DFT results

DFT-r2SCAN predicts that the calcium titanium tin oxide Ca2TiSnO6 (space group Pmm2) (remark: doubtful: the cell is unstable against strain in DFT) has a bulk modulus B_0 of 146 GPa.